Calculated properties

## O vacancy near where Al₂O₃ meets the (0001) face of 4H-SiC, 0.8 Å into the amorphous Al2O3 from interface 1, the Si face, (0001), of 4H-SiC against Al2O3
HISS results
remark: one site in one model; a metastable level in HSE06; includes a wider rearrangement of the stack; the same calculation in HSE06 missed its lab check
trap energy E_T − E_V for the +1/0 transition, with E_V of 4H-SiC: 1.40 eV

## cubic yttrium oxide, Al_Y–F_O center, charge +1, on the Y site with 6 O at 2.25 to 2.33 Å, atom: Al with 4 O at 1.82 to 1.88 Å, part of the defect
r²SCAN results
net Bader charge on Al in the ground state: 2.48 e